Simulation summary

| Formula | System | Method | Remark | Result |
|---|---|---|---|---|
| amorphous HfO2 with 6.7 OH per nm² | surface O atom (bonded to H and Hf, and to Si of the adsorbate; 0.1 Å below the adsorbate-free surface's top heavy atom; one of 2 alike) beside intact adsorbed SiBr4, coverage 0.84 per nm² | r²SCAN on r²SCAN+rVV10 geometries | one small patch, and a learned potential made the glass; at best metastable, as a reacted form is lower | O Bader charge (ground state) -1.43 e; final-state Bader charge of O, including the core-hole charge -0.89 e; range (max − min) of O 1s shifts over like atoms in the initial-state approximation 0.15 eV |
| hydroxylated monoclinic ZrO2(001) surface (7.5 bridging OH/nm²) | surface O atom (bonded to H and 2 Zr, and to Zr of the adsorbate; level with the adsorbate-free surface's top heavy atom) beside the adsorbed product of the step O-H* + ZrCp(NMe2)3 → O-Zr(C5H5)(NMe2)2* + HNMe2, coverage = 0.93/nm2 | r²SCAN on r²SCAN+rVV10 geometries | the product may have lower forms | O Bader charge (ground state) -1.37 e; final-state Bader charge of O, including the core-hole charge -0.88 e |